Crystal & Space group & System & Method & Remark & Result \\
\hline
MoSe$_4$Ta & C2/m & - & DFT-LDA & doubtful & DOS within ~0.4 eV of E$_F$ 0.481 states/eV per atom \\
ordered PtSSe$_{0.5}$Te$_{0.5}$ & P3m1 & neutral platinum self-interstitial, 24-atom simulation cell & DFT-LDA & - & DOS within ~0.4 eV of E$_F$ 0.337 states/eV per atom \\
ordered Sn$_{0.125}$Ge$_{0.625}$Si$_{0.25}$ & P3m1 & - & GGA-PBE & - & DOS within ~0.4 eV of E$_F$ 0.067 states/eV per atom \\
NNb$_2$Si & Amm2 & - & optB88-vdW & - & DOS within ~0.4 eV of E$_F$ 0.481 states/eV per atom \\
ordered W$_{0.5}$Mo$_{0.5}$Te$_2$ & - & sheet & optB88-vdW & - & DOS within ~0.4 eV of E$_F$ 0.241 states/eV per atom \\
ordered W$_{0.5}$Mo$_{0.5}$O$_2$ & Cmmm & - & GGA-PBEsol & - & DOS within ~0.4 eV of E$_F$ 0.319 states/eV per atom \\
HfTiN2 & P4/mmm & W substituting for Ti, 1 in 8 & DFT-LDA & - & DOS within ~0.4 eV of E$_F$ 0.388 states/eV per atom \\
FePb$_3$Pt$_2$Th$_3$ & P$\bar{6}$ & - & r²SCAN & - & DOS within ~0.4 eV of E$_F$ 0.617 states/eV per atom; energy relative to the composition-weighted average of ThPtPb and ThFePb in their P$\bar{6}$2m forms 38.47 meV atom⁻¹ \\
GeSiCSn & P3m1 & neutral Sn-on-Si antisite, 36-atom cell & RPBE & - & DOS within ~0.4 eV of E$_F$ 0.086 states/eV per atom \\
Co4Cu3 & P3m1 & Ni substituting for Co (site 8 of 8), 12.5% Ni & GGA-PBEsol & - & DOS within ~0.4 eV of E$_F$ 0.781 states/eV per atom; spin polarization around the Fermi energy -49.44 %; total magnetization of the cell 11.42 μB; maximum local spin moment 1.647 μB \\
HfZr2CN2 & Imm2 & Cl substituting for N (site 1 of 2), 10% Cl & revPBE & - & DOS within ~0.4 eV of E$_F$ 0.285 states/eV per atom \\
In$_2$NP & R3m & - & GGA-PBE & - & DOS within ~0.4 eV of E$_F$ 0.107 states/eV per atom \\
SnTe$_8$Ti$_2$Zr & P2/m & neutral titanium-on-tellurium antisite defect (next to 2 Ti and 1 Zr), 24-atom simulation cell & DFT-LDA & - & DOS within ~0.4 eV of E$_F$ 0.626 states/eV per atom \\
AsGa$_2$N & R3m & neutral oxygen interstitial, 28-atom simulation cell & r²SCAN & doubtful: the average over energy may be far from the value at the Fermi level itself, and can even change the other way & DOS within ~0.4 eV of E$_F$ 0.048 states/eV per atom \\
GaAlNP & Pmm2 & neutral Ga vacancy, 32-atom cell & GGA-PBEsol & doubtful & DOS within ~0.4 eV of E$_F$ 0.160 states/eV per atom \\
MoSTe & P3m1 & neutral Mo vacancy (site 2 of 4), 36-atom cell & rev-vdW-DF2 & - & DOS within ~0.4 eV of E$_F$ 0.288 states/eV per atom \\
MnP-type NiSi & Pnma & Au substituting for Ni, 12.5% Au & AM05 & - & DOS within ~0.4 eV of E$_F$ 0.329 states/eV per atom \\
Fe3CoPdNi & Amm2 & - & GGA-PBEsol & - & DOS within ~0.4 eV of E$_F$ 0.961 states/eV per atom; spin polarization around the Fermi energy -35.87 %; maximum local spin moment 2.754 μB \\
ordered LiFeP$_{0.5}$As$_{0.5}$ & P4mm & magnesium atom occupying a lithium lattice site (next to 4 As, 4 Fe and 1 P), 6.25% Mg-doped & GGA-PBEsol & - & DOS within ~0.4 eV of E$_F$ 0.533 states/eV per atom \\
GeIn$_2$Te$_4$ & - & neutral vacancy on the germanium sublattice in a sheet, 28-atom simulation cell & GGA-PBEsol & - & DOS within ~0.4 eV of E$_F$ 0.559 states/eV per atom \\
HfNbO4 & P-4m2, #115 & - & GGA-PBEsol & doubtful & DOS within ~0.4 eV of E$_F$ 0.517 states/eV per atom \\
MoTe$_8$W$_2$Zr & Pm & - & optB88-vdW & - & DOS within ~0.4 eV of E$_F$ 0.502 states/eV per atom \\
AsGaInN & P3m1 & - & DFT-LDA & - & DOS within ~0.4 eV of E$_F$ 0.091 states/eV per atom \\
AgSbSeTe & I$\bar{4}$m2 & - & DFT-LDA & - & DOS within ~0.4 eV of E$_F$ 0.403 states/eV per atom \\